DFT results

Calculations on Mo(C₂H₅)Cl₃(ads) → Mo(C₂H₄)Cl₃(ads) + H(ads) on the Mo(110) surface with harmonic transition-state theory on rev-vdW-DF2 (remark: this method missed its lab check on barriers; a bond is so stretched that an adsorbate may be little more than its pieces) yield a log10 of the forward rate constant in s⁻¹ (200 °C) of 8.2, a log10 of the forward rate constant in s⁻¹ (300 °C) of 9.1 and a log10 of the forward rate constant in s⁻¹ (400 °C) of 9.6.
With harmonic transition-state theory on optB88-vdW//rev-vdW-DF2, we obtain for the reaction Al(CH3CH(CH2)CH3)(iPr-amd)* → Al(iPr-amd)* + CH3CH(CH2)CH3* on Al-terminated θ-CuAl2(001) (iPr-amd: N,N'-diisopropylacetamidinate) (remark: the same calculation in rev-vdW-DF2 missed its lab check on barriers; the saddle has no imaginary mode on a rigid slab) a log10 of the forward rate constant in s⁻¹ (200 °C) of 3.1, a log10 of the forward rate constant in s⁻¹ (300 °C) of 4.8, a log10 of the forward rate constant in s⁻¹ (400 °C) of 6.0 and a log10 of the backward rate constant in s⁻¹ (300 °C, per site at unit coverages) of 7.9.
Calculations on ring cleavage of surface-bound cyclo[C(CHC)CHCHCHCH] to give the open-chain species CHCHCHC(CH)CHC* on Ru(0001) with harmonic transition-state theory on r²SCAN+rVV10//rev-vdW-DF2 (remark: the same calculation in rev-vdW-DF2 missed its lab check on barriers) yield a log10 of the forward rate constant in s⁻¹ (200 °C) of 2.5, a log10 of the forward rate constant in s⁻¹ (300 °C) of 4.3, a log10 of the forward rate constant in s⁻¹ (400 °C) of 5.5 and a log10 of the backward rate constant in s⁻¹ (300 °C) of 5.7.
With harmonic transition-state theory on r²SCAN+rVV10//rev-vdW-DF2, we obtain for the splitting of surface-bound SiH₂N(C(CH₃)(NCH₃))(CH₃) into surface-bound SiHN(C(CH₃)(NCH₃))(CH₃) and one hydrogen adatom on the Ni-terminated (100) face of δ-phase Ni₂Si (unit cell with b < a < c) (remark: the same calculation in rev-vdW-DF2 missed its lab check on barriers) a log10 of the forward rate constant in s⁻¹ (200 °C) of 9.9, a log10 of the forward rate constant in s⁻¹ (300 °C) of 10.5, a log10 of the forward rate constant in s⁻¹ (400 °C) of 10.9 and a log10 of the backward rate constant in s⁻¹ (300 °C, per site at unit coverages) of 9.6.